DFT results

crystal & space group & system & method & remark & result \\
\hline
low-density non-crystalline InGaZnO$_4$ (mass density 4.75 g/cm³) & - & Zn atom (neighbours O at 1.88, 1.96, 1.99 and 2.03 Å; nearest metal Zn at 2.73 Å), melt-quench model no. 6, without defects & r²SCAN ΔSCF & not checked against measurements; a learned potential made the glass & Zn 2p binding energy relative to the average for zinc in the defect-free film -0.28 eV \\
bond scission in adsorbed Si(CH$_3$)$_3$(N(CH$_3$)$_2$) yielding the adsorbates Si(CH$_3$)$_3$ and N(CH$_3$)$_2$ on the Mo(110) facet & - & - & r²SCAN+rVV10//rev-vdW-DF2 & the same calculation in rev-vdW-DF2 missed its lab check; a lower path, on which other bonds change too, may exist; only an estimate, as no saddle converged & E$_a$ from the adsorbed reactant 0.95 eV; transition-state energy relative to the gas-phase reactant -0.37 eV \\
bare Ru(0001) facet & - & reaction TiCl3* → TiCl2* + Cl* (further dissociation; following TiCl4 → TiCl3* + Cl*; the grafted Ti is bonded to three Ru of the surface), 1.01 nm² simulation cell & r²SCAN+rVV10 & the saddle covers only a later part of the step & d(Ti–Cl) at the TS (bond cleaved) 3.54 Å; lower bound on the imaginary frequency of the transition state 94 1/cm \\
elementary step ScI$_2$* → ScI* + I* at the Al/Sc-terminated (111) surface of Al$_3$Sc & - & - & optB88-vdW//rev-vdW-DF2 & this method puts whole depositions too far uphill & ΔE$_{rxn}$ (species adsorbed separately) 0.82 eV \\
Hf$_2$S (dihafnium sulfide) & P6$_3$/mmc & geometry optimized at the r²SCAN level & HSE06 + Boltzmann transport with a constant relaxation time & the same calculation in r2SCAN missed its lab check on Hall coefficients for a constant mean free path & normal Hall coefficient at 295 K (low field along a, negative for n-type conduction) -14.9 ×10⁻¹⁰ m³/C; low-field ordinary R$_H$ (295 K, H ∥ c) 2.53 ×10⁻¹⁰ m³/C; ordinary Hall effect (OHE) coefficient averaged over orientations at 295 K (weak field, negative for electrons) -9.07 ×10⁻¹⁰ m³/C \\
a 2-atom Pt cluster on Cu(100) & - & lowest form found, unreacted with the surface & RPBE & the same calculation in r2SCAN+rVV10 missed its lab check & energy gain per atom on clustering of isolated adatoms (positive if clustering is favorable) 0.06 eV; reaction energy for cluster(N) → cluster(N−1) + isolated adatom, all adsorbed 0.13 eV; E$_{form}$ per atom (vs. bulk metal) 0.38 eV; per-atom atomisation energy of the adsorbed cluster into gas-phase atoms, leaving the clean slab 4.45 eV \\
gas-phase dissociation Ru(allyl)(CO)2 → Ru(allyl)(CO) + CO & - & - & B2GP-PLYP-D3(BJ)//ωB97X-D3(BJ) & not checked against measurements & ΔE$_{diss}$(0 K) 2.16 eV \\
RuSi & Pm-3m & F trapped at a vacancy of Ru, F next to 3 Si and 1 Ru, including the vacancy's formation, F taken from F2 gas, removed Ru referred to the pure element & RPBE on rescaled r²SCAN geometries & not checked against measurements & solution energy without ZPE correction 1.81 eV; ΔE$_{sol}$ (with r2SCAN ZPE correction) 1.83 eV \\
one Pd atom on free-standing monolayer 1H-WSe2 with O in place of one Se of the upper face & - & - & rev-vdW-DF2 on r²SCAN+rVV10 geometries & not checked against measurements & energy barrier for penetration through the sheet from above, measured from the landing site 3.40 eV; E$_b$(bottom→top) through the sheet, referenced to the landing site 3.58 eV \\
pristine m-ZrO$_2$($\bar{1}$11) & - & ordered monolayer of the phosphonic acid C4H11O3P (R-PO(OH)2 → RPO3H* + H*, R = butyl, H* on a surface anion), 1-molecule cell, 2.25 molecules/nm² & rev-vdW-DF2 & protons moved, so the layer isn't quite the equation's product & tail gauche bond count 0 per cell; average number of molecule–surface bonds 3 per molecule; mean bond length between adsorbate O and surface Zr 2.19 Å \\
ZrGa & I4$_1$/amd & geometry optimized at the r²SCAN level & LAK & - & resistivity–mean free path product for transport along a, constant-λ approximation 15.5 ×10⁻¹⁶ Ω m²; ρ₀λ product along c (constant mean free path approximation) 42.5 ×10⁻¹⁶ Ω m²; resistivity times electron mean free path (same λ for all states, from the directional mean of the conductivity) 19.6 ×10⁻¹⁶ Ω m² \\
gas-phase dissociative electron attachment e⁻ + BCl2(OiPr) → BCl2⁻ + OiPr & - & - & PBE0-D3(BJ)//ωB97X-D3(BJ) & not checked against measurements & thermodynamic threshold (T = 0 K) 4.51 eV \\
SiI$_2$OCH(CH$_3$)$_2$* → CH$_3$CH(CH$_3$)O* + SiI$_2$* on Si-terminated C54-TiSi$_2$(111) & - & - & harmonic transition-state theory on RPBE//rev-vdW-DF2 & - & log10 k$_{fwd}$ (s⁻¹) at 200 °C 8.8; log10 k$_{fwd}$ (s⁻¹) at 300 °C 9.6; log10 k$_{fwd}$ (s⁻¹) at 400 °C 10.1; log10 of the backward rate constant in site⁻¹ s⁻¹ at 300 °C and unit coverages 11.2 \\
gas-phase dissociative ionization e⁻ + MoCp2Br → MoCpBr + Cp⁺ + 2 e⁻ & - & - & r²SCAN-D4//ωB97X-D3(BJ) & not checked against measurements & thermodynamic threshold (T = 0 K) 11.68 eV \\
a-InGaZnO (In:Ga:Zn = 1:2:1) & - & O atom (bonded to 1 In and 2 Ga; 2.76 Å from the defect) at interstitial H (charge -1; as a hydroxyl; nearest metals Ga at 2.3 Å, Zn at 2.3 Å, In at 2.6 Å, Ga at 2.8 Å and Ga at 3.0 Å) & r2SCAN & such values missed their lab check; a learned potential made the glass; it may ionize in a larger cell; metals trap two of the electrons, and in HSE06 such forms are almost never as stable as charge +1 & ¹⁷O quadrupolar coupling constant C_Q 6.58 MHz; EFG tensor asymmetry 0.08 \\
ZrAl & Cmcm & Zr–vacancy pair on the Al sublattice & r2SCAN & not checked against measurements; uses lower magnetic states in which it wasn't relaxed & association energy (positive means attraction) for Al vacancy and Zr on Al's site 0.34 eV \\
GaN (gallium nitride) & P6$_3$mc & intrinsic I$_1$ fault on the (0001) plane, compressed by 3% perpendicular to the plane, with the work term for that constant stress included & PBEsol on r²SCAN geometries & - & potential energy offset for electrons across the fault, cation-face side minus anion-face side -0.125 eV \\
2H-tungsten diselenide & P6$_3$/mmc & boron substitutional on tungsten (B$_\text{W}$) & r²SCAN+rVV10 with HSE06 band edges & this method missed its lab check & maximum stable charge state, q$_{max}$ 0.00 e; lowest charge state that is stable -2 e \\
single C dopant replacing a host atom 3.8 Å under the Ir(100) surface & - & C moves off-site on relaxation & r²SCAN+rVV10 on rescaled rev-vdW-DF2 geometries & the same calculation in rev-vdW-DF2 missed its lab check on pure metals; the real surface reconstructs, unlike this one & energy cost of replacing one iridium atom by carbon, relative to gaseous CH$_4$ less 2 H$_2$ and to solid iridium 4.61 eV \\
silanol-terminated SiO$_2$ (α-cristobalite, (101) face) with 4.9 single ≡Si–OH sites per nm² & - & surface O atom (bonded to Si, and to Zr of the adsorbate; 0.3 Å below the adsorbate-free surface's top heavy atom) beside the adsorbed product of the step O-Zr(C5H5)(NMe2)2* + H → O-Zr(C5H5)(NMe2)* + HNMe2 (earlier: ZrCp(NMe2)3 binds at O-H and loses NMe2 as HNMe2), surface coverage 0.61 nm⁻² & PBEsol ΔSCF on r²SCAN+rVV10 geometries & its lab check passed, but had no case like this; the product may have lower forms & O 1s XPS peak position on a binding-energy scale zeroed at the adsorbate-free surface's vacuum level and calibrated with one measured line 536.34 eV; O 1s binding energy shift relative to the substrate peak -1.60 eV \\
a free-standing (101) film of 4 cation layers cut from anatase (I41/amd) TiO2 & - & 2×1 cell, with 2 NH3 taken up on each face per 39 Å² cell & PBEsol on r²SCAN+rVV10 geometries & not checked against measurements & γ$_{surf}$ (mean of both faces, relative to the crystal and free NH3 at 0 K) -0.13 J/m2; average adsorption energy E$_{ads}$ per NH$_3$ molecule, referenced to the clean slab (negative if favourable) -0.861 eV \\
amorphous In-Zn oxide (In:Zn = 1:3) & - & In atom (bonded to 6 O at 2.12 to 2.30 Å) (the higher in coupling of 2 such), defect-free, quenched sample 3 & r²SCAN with semicore states & such values missed their lab check, which had only other elements; a learned potential made the glass & ¹¹⁵In nuclear quadrupole coupling constant (C_Q) 178 MHz \\
a-InGaZnO (In:Ga:Zn = 10:1:1) & - & In atom (bonded to 5 O; 3.27 Å from the defect) at interstitial H (charge -1; as H on metal; nearest metals In at 1.8 Å, In at 2.0 Å, Ga at 3.2 Å, In at 3.3 Å and Zn at 3.5 Å) & LAK on r²SCAN geometries & such values missed their lab check, which had only other elements; a learned potential made the glass; usually not the lowest form at this charge & ¹¹⁵In nuclear quadrupole coupling constant (C_Q) 189 MHz \\
AlN (wurtzite), Mg content 8.33% and Ti content 8.33% of cation sites & - & (0001) film, +3% epitaxial strain, one Al$_{40}$Mg$_4$Ti$_4$N$_{48}$ SQS supercell, single-domain state & r²SCAN+rVV10 & - & clamped-ion piezoelectric coefficient e33 -0.30 C m⁻²; internal-strain term of e33 2.99 C m⁻²; clamped-ion elastic modulus C33 380 GPa \\
gaseous SnH2(CF3) & - & name: dihydrido(trifluoromethyl)tin & ωB97M-V//ωB97X-D3(BJ) & not checked against measurements & ionization energy without geometry relaxation 8.92 eV; adiabatic ionization potential 8.00 eV; E(neutral) − E(anion) with both at the neutral equilibrium geometry 1.93 eV; electron affinity (adiabatic) 2.62 eV; negative-ion vertical detachment energy 3.14 eV \\
amorphous In-Ga-Zn oxide (In:Ga:Zn = 2:1:2) & - & O atom (neighbours Ga at 1.85 Å (which has 3 O), In at 2.09 Å (4 O), In at 2.10 Å (6 O); 2.98 Å from the defect) at an O vacancy (charge +1; the missing O was bonded to 1 In, 1 Ga and 1 Zn; nearest metals Ga at 1.9 Å, Zn at 2.1 Å, Zn at 2.6 Å, In at 3.0 Å and Ga at 3.7 Å) & LAK on r²SCAN geometries & a learned potential made the glass; this form is never the stable one in HSE06 & s-orbital spin population in the atom's PAW sphere 0.007 electrons; n$_p$↑ − n$_p$↓ within the atomic PAW sphere 0.059 electrons \\
hydrogen interstitial (H_i) in a-In-Ga-Zn-O with In:Ga:Zn = 1:3:2 & - & - & r2SCAN & a learned potential made the glass; not checked against measurements; in r2SCAN it would probably ionise first at some sites & standard deviation among sites of the lowest barrier to a single H jump between cations, q = -1 0.33 eV \\
Σ5 (210)[001] symmetric tilt grain boundary in CsCl-type IrAl & - & - & r²SCAN + Landauer transport & this method missed its lab check on pure metals' clean boundaries; may not be converged & specific resistance 10.2 fΩ m²; mean electron reflectance 76.1 %; G/A (Landauer) 0.07469 ×10¹⁵ S/m² \\
gaseous Ru(Me-amd)2(CO)2⁺ & - & doublet, cation of: dicarbonylbis(N,N'-dimethylacetamidinato)ruthenium & ωB97X-D3(BJ) & - & largest C–Ru–N bond angle 167 °; smallest N–Ru–N bond angle 62 °; largest N–Ru–N bond angle 156 ° \\
elementary step SiH$_3$F* + * → SiH$_2$F* + H* on TaSi$_2$(10$\bar{1}$2) with Si termination & - & - & harmonic transition-state theory on rev-vdW-DF2 & this method missed its lab check on barriers & log10 k$_{fwd}$ (s⁻¹) at 200 °C 12.9; log10 k$_{fwd}$ (s⁻¹) at 300 °C 13.0; log10 k$_{fwd}$ (s⁻¹) at 400 °C 13.0; log10 of the backward rate constant in site⁻¹ s⁻¹ at 300 °C and unit coverages 10.5; log10 of the fraction of gas-phase collisions with the surface that lead to reaction at 300 °C 0.0 \\
S substituting for Ni at the coincidence interface of Pnma NiSi(010) with Ta-terminated WC-type TaN(0001) & - & substituting for Ni 0.9 Å from the interface plane, one solute atom per 1.42 nm², matched at 5:19 surface cells, rotated by 7.4°, TaN strained by 3.5% and -3% & r2SCAN & not checked against measurements; an idealized interface, with no sites tried inside the TaN; the solute relaxes over 1 Å off that site & solute segregation energy, referenced to a substitutional site in bulk NiSi (negative values favour segregation) -1.99 eV \\
gas-phase dissociative electron attachment e⁻ + InCl(OiPr) → In(OiPr) + Cl⁻ & - & - & B2GP-PLYP-D3(BJ)//ωB97X-D3(BJ) & not checked against measurements & thermodynamic threshold (T = 0 K) -1.56 eV \\